crystal, symmetry, case, experiment, functional, remark, result
CuFeF6 (copper iron fluoride), "R32, No. 155", (11-20) surface plane, -, r²SCAN+U, -, surface energy γ 0.84 J/m^2
Bi2MnTe4, R-3m, -, -, "r²SCAN+rVV10, by a search for non-collinear orders", -, total magnetic moment allowing for noncollinear order 0.00 μB per formula unit
Fe3TiO6 (iron titanium oxide), "P1, No. 1", -, -, r²SCAN+U, -, magnetization M 0.40 μB per atom
Ca2OSe, "C2/m, No. 12", -, -, DFT (r2SCAN), -, V/N 20.4 Å³/atom
TiCrMnC (titanium chromium manganese carbide), "P4/mmm, No. 123", -, -, DFT (PBEsol), -, crystal density 6.44 g/cm³; decomposition energy (negative if stable) 67 meV per atom; D(EF) 0.42 per eV per atom
LiTl2CuSiTe4, "P1, No. 1", -, -, HSE06 with spin-orbit coupling, -, difference between the direct and fundamental band gaps (HSE06+SOC) 0.03 eV; spin–orbit lowering of the HSE06 gap Eg 0.27 eV
LaSc2N3, Imm2, -, -, DFT (r2SCAN), -, "calculated smallest direct band-gap energy Eg,dir 0.06 eV"
SrCoN (strontium cobalt nitride), "Cmcm, No. 63", -, -, hybrid DFT (HSE06), -, calculated band gap Eg 1.55 eV
Li5BO4, Pbca, -, -, hybrid DFT (HSE06), -, "calculated smallest direct band-gap energy Eg,dir 7.55 eV"
Zr2GeN4, "Pmma, No. 51", -, -, hybrid DFT (HSE06), -, formation energy per atom -1.12 eV/atom
CuSiO3 (copper metasilicate), "Pnma, No. 62", -, -, DFT (r2SCAN), -, crystal density 4.51 g/cm³; decomposition energy (negative if stable) 109 meV per atom; cohesive energy of the solid 5.43 eV/atom
Ag2MnSe3S, P3m1, -, -, r²SCAN+rVV10, -, crystal density 6.18 g/cm³; decomposition energy (negative if stable) 72 meV per atom; cohesive energy of the solid 3.31 eV/atom; D(EF) 0.24 per eV per atom
CoPdZrO6, P21/c, -, -, r²SCAN+U, -, formation energy per atom -1.68 eV/atom
Fe4VSe5, P21/c, -, -, r²SCAN+rVV10, -, crystal density 5.31 g/cm³; decomposition energy (negative if stable) 59 meV per atom; cohesive energy of the solid 4.28 eV/atom; D(EF) 0.34 per eV per atom
La2NiInO6, Pmn21, -, -, r²SCAN+U, the magnetic order is undecided, magnetization M 0.10 μB per atom
CuGa2PN4, "I-42m, No. 121", -, -, DFT (r2SCAN), -, modulus of rigidity 105 GPa; Young's modulus 270 GPa
Fe3MoO6 (iron molybdenum oxide), "Ia-3, No. 206", (100) surface plane, -, DFT (r2SCAN), -, electron work function 4.41 eV
Ti2O (dititanium oxide), "Pnnm, No. 58", -, -, DFT (r2SCAN), -, V/N 12.1 Å³/atom
SnSe7, P1, -, -, r²SCAN+rVV10, -, V/N 30.2 Å³/atom
monoclinic bismuth manganite, "C2/c, No. 15", -, BiMnO3 (perovskite): density = 8.43 g/cm³ (from unit-cell volume), r²SCAN+U, -, crystal density 8.30 g/cm³; decomposition energy (negative if stable) 23 meV per atom
SiO2 (silicon dioxide), "Pbca, No. 61", -, -, DFT (r2SCAN), -, magnetization M 0.00 μB per atom
BiGaO2(CO3), Pnma, -, -, DFT (r2SCAN), -, crystal density 6.58 g/cm³; decomposition energy (negative if stable) 7 meV per atom; cohesive energy of the solid 5.00 eV/atom
C21N, "P-1, No. 2", (001) surface plane, -, r²SCAN+rVV10, -, surface energy γ 0.21 J/m^2
CaFe2ScN3, Pmmn, -, -, DFT (r2SCAN), -, largest atomic magnetic moment 2.75 Bohr magnetons; magnetization 0.00 T; energy of the lowest non-ferromagnetic order relative to the ferromagnetic state -279 meV per magnetic atom
α-iron(III) oxide, "R-3c, No. 167", start: r²SCAN, -, DFT (r²SCAN), -, starting DFT (r2SCAN) gap for G0W0 1.55 eV
ZrRu2O7, Cmmm, -, -, r²SCAN+rVV10, -, formation energy per atom -1.71 eV/atom
ZrSiTe4, "Cmc2_1, No. 36", -, -, r²SCAN+rVV10, -, V/N 29.3 Å³/atom
ordered CuIn0.4Ga0.5Al0.1S2, "I-4, No. 82", -, -, DFT (r2SCAN), -, formation energy per atom -0.70 eV/atom
CoSnO4 (cobalt tin oxide), "P2/c, No. 13", -, -, r²SCAN+U+rVV10, -, formation energy per atom -1.33 eV/atom
CoC (cobalt monocarbide), "P-3m1, No. 164", -, -, r²SCAN+rVV10, -, V/N 9.0 Å³/atom
MgMnScO4, R-3m, -, -, r²SCAN+U, -, calculated band gap Eg 1.39 eV
ScGeIF5, Cm, start: HSE06, -, GW (G₀W₀@HSE06), -, calculated band gap Eg 5.02 eV